Relaxed structures from a DFT study of N on O's site near the interface of SiO2 on the polar faces of Al0.25Ga0.75N

They can include metastable forms and reference structures, such as a clean host or a free molecule. Learned potentials proposed many of the starting structures, and made any amorphous part.

A periodic cell (Al20Ga59H6N76O72Si33, charge +3), relaxed in r2SCAN:
266
Lattice="11.4786 0 0 -0.4415 11.4701 0 0.8757 -0.6175 24.9292" pbc="T T T"
N 2.298 8.833 0.445
N 8.494 7.176 0.487
N 4.626 11.059 0.589
N 9.404 4.154 0.687
N 6.243 4.897 0.743
N 3.299 5.71 0.72
N 0.161 6.441 0.704
N 5.42 7.931 0.679
N 7.784 10.323 0.848
N 1.882 0.411 0.875
N 10.374 1.127 0.937
N 7.224 1.902 0.868
N 4.13 2.689 0.944
N 1.035 3.39 0.857
N 10.752 9.559 0.855
Ga 10.291 7.709 1.226
Ga 4.093 9.294 1.213
Ga 3.746 0.84 1.311
Ga 11.156 4.696 1.334
Ga 8.036 5.409 1.251
Ga 1.921 7.029 1.263
Ga 7.218 8.513 1.301
Al 1.051 10.059 1.282
Ga 6.794 0.08 1.353
Ga 9.014 2.39 1.401
Ga 2.787 3.969 1.429
Al 5.021 6.177 1.376
Al 9.484 10.848 1.442
Al 0.596 1.652 1.461
Ga 5.908 3.169 1.49
N 8.04 5.443 3.242
N 10.282 7.716 3.214
N 4.113 9.222 3.222
N 1.108 9.979 3.207
N 6.778 0.082 3.308
N 3.733 0.85 3.288
N 0.629 1.638 3.333
N 11.178 4.686 3.29
N 5.014 6.214 3.278
N 1.981 7.008 3.256
N 7.165 8.479 3.257
N 9.448 10.79 3.323
N 8.981 2.399 3.356
N 5.913 3.201 3.408
N 2.818 3.989 3.366
Ga 1.959 0.321 3.873
Ga 10.329 1.117 3.933
Ga 4.13 2.644 3.948
Ga 1.04 3.432 3.941
Ga 9.397 4.209 3.914
Al 6.324 4.97 3.918
Al 3.272 5.744 3.904
Ga 0.175 6.481 3.864
Ga 8.521 7.218 3.882
Al 5.43 7.983 3.862
Al 2.392 8.755 3.88
Ga 10.791 9.495 3.86
Ga 7.664 10.265 3.914
Ga 4.576 11.013 3.917
Ga 7.21 1.867 3.96
N 1.956 0.334 5.829
N 6.335 4.962 5.822
N 3.247 5.747 5.813
N 0.201 6.445 5.847
N 8.534 7.236 5.842
N 5.424 8.018 5.781
N 2.42 8.732 5.817
N 10.789 9.504 5.822
N 10.331 1.104 5.884
N 7.199 1.832 5.904
N 4.129 2.635 5.897
N 1.012 3.437 5.883
N 9.453 4.209 5.871
N 7.63 10.3 5.885
N 4.606 11.002 5.892
Ga 8.98 2.399 6.438
Al 11.196 4.695 6.437
Al 1.942 6.974 6.414
Ga 10.313 7.726 6.441
Ga 1.077 10.024 6.446
Ga 9.437 10.763 6.437
Al 6.767 0.083 6.48
Ga 3.714 0.829 6.495
Ga 0.641 1.617 6.455
Ga 5.907 3.179 6.494
Ga 2.802 3.953 6.452
Ga 8.085 5.46 6.508
Ga 5.021 6.24 6.5
Ga 7.183 8.489 6.484
Al 4.158 9.25 6.455
N 11.202 4.658 8.332
N 1.951 6.945 8.323
N 6.765 0.103 8.389
N 0.681 1.57 8.418
N 8.982 2.381 8.371
N 2.838 3.904 8.396
N 10.29 7.742 8.399
N 4.208 9.227 8.38
N 1.096 10.087 8.426
N 9.449 10.743 8.404
N 3.686 0.865 8.472
N 5.884 3.206 8.461
N 8.051 5.433 8.473
N 5.079 6.23 8.504
N 7.15 8.453 8.46
Ga 10.332 1.107 8.88
Ga 0.146 6.453 8.931
Ga 2.412 8.742 8.904
Ga 7.219 1.892 9.037
Al 4.135 2.657 8.962
Ga 1.06 3.395 9.009
Ga 9.435 4.166 8.998
Ga 3.298 5.67 9.032
Ga 10.824 9.493 9.017
Ga 7.633 10.256 8.965
Al 1.973 0.355 9.072
Al 6.334 4.934 9.138
Ga 8.531 7.225 9.109
Ga 4.58 11.03 9.065
Al 5.44 7.987 9.156
N 10.334 1.101 10.803
N 4.108 2.704 10.805
N 2.394 8.667 10.835
N 9.467 4.084 10.918
N 0.178 6.482 10.864
N 7.676 10.262 10.902
N 7.297 1.895 11.017
N 1.014 3.316 10.962
N 3.229 5.7 11.028
N 10.861 9.533 11.045
N 1.966 0.391 11.092
N 6.338 4.909 11.106
N 8.553 7.215 11.072
N 4.565 11.011 11.091
Al 1.907 6.937 11.184
N 5.369 8.06 11.159
Ga 9.45 10.779 11.209
Al 0.541 1.584 11.484
Al 9.069 2.344 11.492
Ga 11.226 4.679 11.504
Ga 6.831 0.098 11.616
Ga 3.831 0.994 11.582
Ga 5.841 3.067 11.601
Ga 1.211 10.002 11.587
Ga 2.776 3.883 11.664
Ga 8.167 5.379 11.673
Ga 10.351 7.713 11.738
Ga 7.23 8.521 11.719
Al 3.96 9.303 11.66
Ga 4.996 6.199 11.82
O 5.1 1.923 13.056
O 2.547 9.731 13.083
O 11.256 1.34 13.202
N 9.778 1.966 13.243
H 2.778 3.733 13.182
O 11.406 5.092 13.252
H 10.549 7.819 13.263
O 7.284 0.066 13.358
O 8.719 5.04 13.369
O 7.541 8.934 13.476
O 5.033 6.035 13.642
Si 10.112 5.135 14.194
Si 7.503 10.351 14.226
Si 10.199 0.883 14.492
O 9.094 10.906 14.467
O 3.337 7.744 14.559
Si 5.22 2.273 14.668
Si 2.933 9.296 14.657
O 6.408 3.404 14.758
O 4.247 10.208 14.807
Si 4.173 6.397 14.963
O 3.747 2.747 15.14
O 10.201 3.868 15.2
O 3.022 5.274 15.238
O 10.105 6.458 15.152
O 5.639 1.037 15.607
O 6.707 10.327 15.633
O 10.821 1.422 15.835
O 1.208 3.309 15.775
O 7.75 5.603 15.83
O 1.848 9.519 15.816
Si 2.757 3.805 15.861
Si 5.218 10.919 15.889
Si 7.116 4.101 16.059
Si 11.156 3.022 16.172
O 5.042 6.64 16.343
Si 8.951 6.655 16.266
O 8.671 8.26 16.443
O 10.922 9.676 16.634
O 8.156 3.053 16.728
O 5.918 4.321 17.125
Si 0.953 9.395 17.183
Si 9.465 9.399 17.309
O 4.633 10.564 17.34
O 3.075 3.828 17.416
O 8.604 10.76 17.542
O 10.614 3.224 17.681
Si 5.582 5.815 17.672
O 9.448 6.163 17.726
O 1.054 7.939 17.918
Si 9.035 3.02 18.111
O 1.425 10.543 18.243
O 6.92 6.344 18.462
O 8.869 1.595 18.823
Si 3.15 4.654 18.786
O 4.407 5.68 18.763
O 9.829 8.912 18.814
Si 5.291 -0.421 18.877
Si 8.432 0.046 18.87
Si 8.406 5.813 18.927
O 6.846 -0.06 18.976
O 1.829 5.566 18.972
O 4.459 0.954 19.118
O 8.492 4.195 19.091
Si 1.374 7.086 19.287
Si 1.634 -0.356 19.762
O 4.421 9.804 19.839
O 2.047 1.199 19.946
O 3.36 3.471 19.854
O 2.599 7.843 20.023
Si 3.523 1.883 20.077
Si 9.891 9.854 20.147
O 11.127 10.889 20.144
O 8.577 10.78 20.192
O 8.897 6.52 20.284
O 11.569 6.92 20.28
Si 3.231 9.147 20.731
O 2.086 10.29 20.831
Si 10.175 7.155 21.053
O 9.995 8.749 21.305
O 4.251 1.869 21.522
O 5.889 -0.194 22.067
O 3.629 8.715 22.26
Si 5.207 1.167 22.576
O 10.111 6.483 22.563
O 6.126 8.639 23.149
O 5.356 4.175 23.219
O 1.566 7.296 23.231
O 6.388 1.989 23.346
O 11.491 4.263 23.282
O 10.19 1.903 23.4
O 8.802 4.111 23.364
O 2.754 4.675 23.351
O 7.401 6.24 23.397
O 1.561 0.891 23.515
O 4.696 6.582 23.515
Ga 6.019 10.372 23.537
O 8.203 -0.555 23.575
O 8.704 8.331 23.574
Si 2.682 8.386 23.555
O 10.343 10.342 23.629
O 4.153 0.564 23.718
Ga 7.048 3.793 23.724
Ga 1.193 5.564 23.666
Si 8.961 6.747 23.673
O 1.948 9.848 23.702
Si 10.218 3.453 23.794
Si 6.154 7.235 23.829
Ga 11.291 0.586 23.87
Si 4.198 5.065 23.853
Si 2.708 -0.075 24.043
Si 8.865 9.857 24.002
H 8.084 1.25 24.772
H 1.937 2.759 24.76
H 11.572 9.042 24.764
H 5.095 2.118 24.86

A periodic cell (Al20Ga59H6N76O72Si33, charge +1), relaxed in r2SCAN:
266
Lattice="11.4786 0 0 -0.4415 11.4701 0 0.8757 -0.6175 24.9292" pbc="T T T"
N 8.496 7.189 0.519
N 2.3 8.854 0.467
N 4.629 11.082 0.601
N 9.407 4.171 0.706
N 3.297 5.732 0.746
N 0.162 6.462 0.731
N 5.425 7.952 0.711
N 6.243 4.909 0.767
N 1.884 0.43 0.879
N 10.378 1.145 0.946
N 7.23 1.921 0.885
N 1.036 3.41 0.87
N 10.758 9.583 0.865
N 7.791 10.347 0.859
N 4.137 2.712 0.968
Ga 4.097 9.321 1.234
Ga 3.749 0.865 1.325
Ga 8.034 5.419 1.277
Ga 1.924 7.05 1.289
Ga 10.297 7.731 1.255
Ga 7.224 8.539 1.327
Al 1.056 10.083 1.304
Ga 6.797 0.103 1.368
Ga 9.02 2.407 1.425
Ga 2.789 3.989 1.448
Ga 11.157 4.715 1.363
Al 5.024 6.192 1.397
Al 0.598 1.671 1.474
Ga 5.914 3.186 1.518
Al 9.489 10.872 1.462
N 10.283 7.748 3.238
N 4.113 9.254 3.241
N 1.107 10.01 3.224
N 6.785 0.114 3.323
N 3.733 0.879 3.304
N 0.632 1.667 3.341
N 11.178 4.714 3.312
N 8.044 5.472 3.268
N 5.014 6.244 3.3
N 1.979 7.04 3.279
N 7.168 8.514 3.28
N 9.451 10.821 3.336
N 8.985 2.429 3.373
N 5.919 3.229 3.433
N 2.814 4.02 3.384
Ga 1.956 0.355 3.896
Ga 9.4 4.233 3.948
Al 6.327 5 3.937
Al 3.269 5.774 3.923
Ga 0.172 6.507 3.892
Ga 8.523 7.249 3.909
Al 5.431 8.017 3.879
Al 2.39 8.788 3.899
Ga 10.788 9.529 3.887
Ga 7.67 10.303 3.942
Ga 4.583 11.048 3.934
Ga 10.332 1.148 3.954
Ga 7.221 1.898 3.987
Ga 4.131 2.678 3.961
Ga 1.037 3.457 3.967
N 1.947 0.374 5.848
N 6.335 5.003 5.837
N 3.24 5.788 5.83
N 5.425 8.062 5.796
N 2.415 8.772 5.831
N 10.781 9.548 5.842
N 10.328 1.142 5.895
N 7.208 1.871 5.928
N 4.129 2.68 5.906
N 1.003 3.469 5.905
N 9.454 4.242 5.904
N 0.195 6.482 5.875
N 8.533 7.28 5.868
N 7.637 10.347 5.91
N 4.615 11.043 5.907
Al 1.937 7.017 6.436
Al 6.778 0.127 6.51
Ga 3.712 0.871 6.49
Ga 0.622 1.649 6.5
Ga 8.995 2.425 6.485
Ga 5.913 3.215 6.502
Ga 2.793 3.989 6.464
Al 11.197 4.728 6.474
Ga 8.09 5.498 6.526
Ga 5.019 6.281 6.505
Ga 10.314 7.775 6.472
Ga 7.185 8.541 6.507
Al 4.153 9.291 6.465
Ga 1.067 10.064 6.47
Ga 9.445 10.818 6.488
N 1.942 7 8.345
N 6.779 0.161 8.419
N 3.688 0.92 8.448
N 8.998 2.418 8.418
N 2.826 3.95 8.404
N 11.205 4.701 8.369
N 10.29 7.807 8.428
N 4.193 9.274 8.384
N 1.078 10.129 8.439
N 9.458 10.816 8.447
N 0.65 1.601 8.457
N 5.888 3.257 8.466
N 8.047 5.486 8.488
N 5.069 6.286 8.504
N 7.144 8.524 8.48
Al 4.135 2.707 8.945
Ga 2.395 8.804 8.93
Ga 10.319 1.152 9.048
Ga 1.057 3.411 9.046
Ga 9.428 4.207 9.019
Ga 3.287 5.718 9.031
Ga 0.134 6.504 8.952
Ga 7.664 10.322 9.019
Ga 4.577 11.084 9.047
Al 1.978 0.4 9.063
Ga 7.235 1.959 9.073
Al 6.324 4.99 9.124
Ga 8.525 7.288 9.107
Ga 10.802 9.566 9.096
Al 5.431 8.045 9.154
N 4.106 2.764 10.782
N 9.451 4.177 10.937
N 0.175 6.53 10.893
N 2.373 8.738 10.867
N 7.694 10.335 10.944
N 2.025 0.421 10.995
N 10.297 1.174 11.012
N 1.019 3.313 11.004
N 3.215 5.758 11.022
N 4.566 11.066 11.044
N 7.308 1.992 11.063
N 6.311 4.974 11.083
N 8.54 7.3 11.061
N 10.846 9.594 11.115
Al 1.903 7.004 11.178
N 5.35 8.115 11.154
Ga 3.822 1.038 11.542
Ga 11.245 4.701 11.461
Ga 9.442 10.838 11.516
Ga 6.815 0.171 11.554
Al 0.597 1.539 11.617
Ga 5.822 3.126 11.574
Ga 2.775 3.928 11.649
Ga 8.138 5.469 11.596
Ga 1.194 10.106 11.632
Al 9.077 2.495 11.673
Ga 7.21 8.588 11.698
Al 3.957 9.378 11.651
Ga 4.98 6.254 11.793
Ga 10.339 7.765 11.765
O 4.955 1.91 13.027
O 2.642 9.81 13.111
O 11.9 0.647 13.171
H 2.819 3.834 13.17
O 11.357 5.071 13.238
O 7.062 0.118 13.33
H 10.47 7.78 13.304
O 8.595 5.247 13.351
N 9.846 2.378 13.454
O 7.474 9.001 13.47
O 5.028 6.032 13.62
O 9.127 11.043 13.799
Si 10.564 0.886 14.039
Si 10.005 5.063 14.049
Si 7.497 10.483 14.077
O 3.283 7.701 14.514
Si 5.069 2.228 14.626
O 9.947 3.384 14.624
Si 3.013 9.282 14.648
O 6.238 3.393 14.7
O 4.424 10.027 14.84
Si 4.152 6.383 14.923
O 3.604 2.698 15.142
O 3.003 5.263 15.219
O 10.162 5.957 15.377
O 1.029 3.398 15.496
O 5.495 1.009 15.584
O 10.899 1.241 15.59
O 6.885 10.529 15.585
Si 2.606 3.802 15.767
O 1.954 9.505 15.842
Si 11.066 2.827 15.88
O 7.672 5.518 15.874
Si 5.319 10.909 15.857
Si 6.962 4.038 16.005
Si 8.944 6.469 16.317
O 5.027 6.62 16.31
O 8.799 8.099 16.364
O 7.99 2.951 16.618
O 10.99 9.576 16.602
O 5.78 4.251 17.088
Si 1.023 9.335 17.174
O 10.447 3.25 17.295
Si 9.538 9.26 17.265
O 4.786 10.504 17.319
O 2.734 3.793 17.353
O 8.641 10.596 17.488
Si 5.493 5.755 17.639
O 9.369 6.086 17.817
Si 8.947 2.935 17.933
O 1.096 7.877 17.925
O 1.465 10.488 18.239
O 6.821 6.2 18.51
O 8.961 1.491 18.614
O 4.254 5.627 18.648
Si 3.024 4.57 18.728
Si 8.492 -0.047 18.78
O 9.878 8.808 18.785
Si 4.922 10.955 18.874
O 6.914 -0.105 18.986
O 8.435 4.045 19.002
Si 8.315 5.677 18.971
O 4.491 0.833 19.121
O 1.741 5.489 19.071
Si 1.351 7.039 19.325
O 3.392 3.37 19.724
Si 1.695 -0.429 19.767
O 4.482 9.675 19.789
O 2.084 1.132 19.951
O 2.586 7.785 20.05
Si 3.576 1.804 20.066
Si 9.927 9.765 20.116
O 8.664 10.757 20.117
O 11.204 10.743 20.163
O 8.842 6.351 20.331
O 11.514 6.906 20.282
Si 3.291 9.076 20.734
O 2.187 10.254 20.818
Si 10.111 7.074 21.066
O 9.882 8.665 21.275
O 4.33 1.888 21.487
O 5.792 -0.25 22.081
O 3.661 8.645 22.257
Si 5.249 1.168 22.59
O 10.082 6.453 22.585
O 6.157 8.652 23.177
O 5.349 4.191 23.256
O 11.482 4.296 23.301
O 1.556 7.328 23.262
O 6.451 1.947 23.359
O 10.211 1.928 23.399
O 8.782 4.109 23.401
O 2.757 4.717 23.365
O 7.398 6.265 23.424
O 1.556 0.889 23.506
Ga 6.027 10.394 23.534
O 8.216 -0.55 23.57
O 4.686 6.62 23.566
O 8.744 8.338 23.604
Si 2.708 8.389 23.57
O 10.349 10.356 23.612
O 4.139 0.672 23.741
Ga 7.021 3.724 23.746
Ga 1.195 5.587 23.706
Si 8.953 6.752 23.713
O 2.027 9.878 23.674
Si 10.215 3.473 23.817
Ga 11.29 0.599 23.893
Si 4.208 5.087 23.873
Si 6.153 7.254 23.863
Si 2.728 -0.041 24.046
Si 8.877 9.872 24.012
H 8.073 1.275 24.788
H 1.941 2.785 24.773
H 11.578 9.058 24.773
H 5.1 2.137 24.883

A periodic cell (Al20Ga59H6N76O72Si33, charge -1), relaxed in r2SCAN:
266
Lattice="11.4786 0 0 -0.4415 11.4701 0 0.8757 -0.6175 24.9292" pbc="T T T"
N 2.285 8.837 0.439
N 8.483 7.175 0.484
N 4.611 11.058 0.578
N 9.39 4.154 0.675
N 6.229 4.892 0.738
N 3.282 5.715 0.715
N 0.147 6.444 0.696
N 5.41 7.929 0.679
N 1.021 3.392 0.839
N 10.743 9.562 0.834
N 7.773 10.321 0.83
N 1.866 0.413 0.857
N 10.362 1.13 0.919
N 7.212 1.901 0.857
N 4.12 2.695 0.944
Ga 10.28 7.711 1.231
Ga 4.081 9.296 1.215
Ga 6.78 0.081 1.345
Ga 3.732 0.846 1.306
Ga 11.141 4.698 1.335
Ga 8.019 5.405 1.252
Ga 1.907 7.03 1.266
Ga 7.208 8.513 1.305
Al 1.039 10.064 1.279
Ga 9 2.39 1.4
Ga 2.773 3.973 1.424
Al 5.007 6.172 1.374
Al 9.473 10.852 1.431
Al 0.581 1.655 1.453
Ga 5.897 3.168 1.495
N 8.022 5.452 3.235
N 1.961 7.015 3.249
N 10.262 7.723 3.204
N 7.147 8.485 3.249
N 4.094 9.226 3.214
N 1.091 9.984 3.191
N 6.762 0.089 3.29
N 3.715 0.856 3.275
N 0.616 1.646 3.312
N 8.962 2.407 3.339
N 11.158 4.693 3.275
N 4.994 6.221 3.272
N 9.433 10.795 3.299
N 5.897 3.208 3.403
N 2.796 4.001 3.353
Ga 1.939 0.329 3.876
Ga 10.313 1.125 3.926
Ga 4.109 2.656 3.945
Ga 1.019 3.438 3.944
Ga 9.381 4.212 3.922
Al 6.307 4.978 3.919
Al 3.25 5.751 3.91
Ga 0.151 6.484 3.876
Ga 8.504 7.226 3.894
Al 5.412 7.99 3.868
Al 2.37 8.762 3.882
Ga 10.771 9.503 3.862
Ga 7.649 10.275 3.913
Ga 4.561 11.023 3.917
Ga 7.197 1.874 3.964
N 1.928 0.341 5.815
N 6.311 4.978 5.809
N 3.22 5.761 5.809
N 0.175 6.456 5.843
N 8.512 7.253 5.841
N 5.402 8.031 5.776
N 2.392 8.742 5.804
N 10.765 9.514 5.802
N 10.308 1.115 5.851
N 7.176 1.84 5.892
N 4.1 2.654 5.879
N 0.984 3.451 5.867
N 9.431 4.221 5.861
N 7.61 10.312 5.861
N 4.586 11.01 5.878
Al 1.915 6.988 6.428
Ga 9.419 10.781 6.445
Al 6.755 0.088 6.484
Ga 3.688 0.844 6.483
Ga 0.607 1.628 6.468
Ga 8.969 2.401 6.451
Ga 5.885 3.191 6.491
Ga 2.767 3.963 6.465
Al 11.173 4.701 6.455
Ga 8.067 5.469 6.515
Ga 4.999 6.25 6.511
Ga 10.293 7.748 6.468
Ga 7.164 8.513 6.505
Al 4.127 9.258 6.457
Ga 1.043 10.035 6.462
N 11.177 4.67 8.332
N 1.916 6.967 8.324
N 6.752 0.103 8.37
N 3.663 0.891 8.431
N 0.645 1.584 8.396
N 8.966 2.389 8.357
N 5.853 3.233 8.436
N 2.798 3.924 8.396
N 10.268 7.774 8.408
N 4.161 9.234 8.366
N 1.052 10.099 8.42
N 9.425 10.764 8.367
N 8.02 5.451 8.456
N 5.047 6.25 8.5
N 7.122 8.488 8.463
Ga 2.362 8.765 8.936
Ga 10.3 1.101 8.965
Ga 7.201 1.907 9.024
Al 4.108 2.682 8.95
Ga 9.404 4.169 9.014
Ga 3.258 5.691 9.045
Ga 0.104 6.462 8.96
Ga 7.657 10.29 9.026
Ga 4.556 11.046 9.034
Al 1.942 0.376 9.05
Ga 1.015 3.388 9.054
Al 6.313 4.954 9.14
Ga 8.504 7.242 9.113
Ga 10.756 9.548 9.096
Al 5.41 8.015 9.159
N 10.299 1.114 10.836
N 4.08 2.733 10.787
N 7.238 1.912 10.95
N 9.415 4.122 10.904
N 0.138 6.48 10.878
N 2.336 8.695 10.871
N 7.695 10.297 10.936
N 1.98 0.397 10.988
N 0.982 3.298 10.996
N 3.188 5.727 11.029
N 8.523 7.245 11.046
N 4.524 11.026 11.013
N 6.311 4.935 11.098
N 5.328 8.083 11.14
N 10.8 9.584 11.08
Al 1.853 6.957 11.21
Ga 6.798 0.126 11.542
Ga 3.788 0.998 11.485
Ga 11.167 4.645 11.546
Al 0.503 1.523 11.595
Al 9.024 2.372 11.597
Ga 5.829 3.077 11.583
Ga 1.139 10.074 11.584
Ga 9.431 10.874 11.622
Ga 2.733 3.888 11.665
Ga 8.166 5.402 11.679
Ga 10.314 7.746 11.75
Ga 7.211 8.546 11.692
Al 3.93 9.343 11.669
Ga 4.972 6.219 11.797
O 5.107 1.987 13.039
O 11.709 0.748 13.147
O 2.709 9.73 13.127
H 2.802 3.786 13.184
O 6.878 -0.162 13.301
N 9.318 2.215 13.3
O 11.416 5.127 13.275
H 10.54 7.859 13.26
O 8.725 5.317 13.391
O 7.496 8.857 13.473
O 4.999 6.05 13.626
O 9.076 10.962 13.739
Si 10.288 1.094 13.949
Si 7.503 10.365 14.04
Si 10.11 5.212 14.206
Si 5.247 2.274 14.646
O 3.298 7.696 14.674
Si 3.023 9.278 14.701
O 6.398 3.434 14.788
Si 4.173 6.355 14.974
O 4.396 10.056 14.961
O 3.768 2.703 15.153
O 10.133 6.553 15.179
O 10.208 4.038 15.31
O 3.037 5.223 15.26
O 10.749 1.407 15.499
O 5.662 1.026 15.576
O 6.945 10.45 15.575
O 1.197 3.233 15.691
Si 2.726 3.736 15.824
O 1.886 9.546 15.825
O 7.796 5.569 15.923
Si 5.412 10.923 15.865
Si 11.108 2.913 16.006
Si 7.168 4.052 16.079
O 5.093 6.566 16.338
Si 8.991 6.658 16.292
O 8.651 8.253 16.533
O 10.92 9.665 16.669
O 8.169 2.975 16.755
O 5.976 4.252 17.175
Si 0.971 9.4 17.166
O 3.022 3.769 17.397
Si 9.471 9.387 17.363
O 4.94 10.587 17.371
O 10.671 3.003 17.589
Si 5.631 5.752 17.669
O 8.6 10.729 17.663
O 9.512 6.189 17.759
O 1.077 7.942 17.921
Si 9.117 2.942 18.08
O 1.452 10.539 18.243
O 6.954 6.272 18.507
Si 3.159 4.614 18.741
O 4.42 5.638 18.73
Si 5.392 -0.441 18.919
O 8.909 1.58 18.913
Si 8.469 5.769 18.924
O 9.883 8.901 18.863
Si 8.483 0.036 18.994
O 1.854 5.548 18.956
O 4.491 0.901 19.116
O 8.632 4.158 19.063
O 6.91 -0.046 19.23
Si 1.397 7.065 19.271
Si 1.694 -0.365 19.762
O 3.4 3.447 19.825
O 4.459 9.739 19.797
O 2.103 1.187 19.967
O 2.616 7.819 20.019
Si 3.587 1.865 20.075
Si 9.97 9.832 20.196
O 11.199 10.872 20.183
O 8.928 6.484 20.299
O 11.601 6.868 20.279
O 8.669 10.766 20.3
Si 3.277 9.117 20.719
O 2.154 10.277 20.819
Si 10.211 7.114 21.061
O 10.086 8.708 21.333
O 4.34 1.895 21.502
O 5.78 -0.264 22.082
O 3.646 8.667 22.246
Si 5.246 1.154 22.59
O 10.118 6.454 22.575
O 6.152 8.631 23.149
O 5.339 4.172 23.233
O 1.55 7.313 23.23
O 11.48 4.266 23.276
O 2.746 4.705 23.335
O 6.447 1.929 23.364
O 10.192 1.911 23.37
O 8.774 4.097 23.368
O 7.399 6.251 23.391
O 1.543 0.88 23.484
O 4.681 6.6 23.528
Si 2.691 8.383 23.545
Ga 6.011 10.367 23.523
O 8.197 -0.565 23.556
O 8.735 8.328 23.553
O 10.332 10.35 23.604
O 4.125 0.651 23.73
Ga 7.013 3.712 23.723
Ga 1.18 5.573 23.672
Si 8.957 6.743 23.673
O 1.991 9.864 23.661
Si 10.202 3.456 23.788
Si 4.197 5.071 23.843
Si 6.148 7.232 23.832
Ga 11.277 0.591 23.87
Si 2.71 -0.055 24.026
Si 8.86 9.856 23.988
H 1.927 2.765 24.743
H 11.565 9.036 24.743
H 8.049 1.255 24.761
H 5.085 2.122 24.86
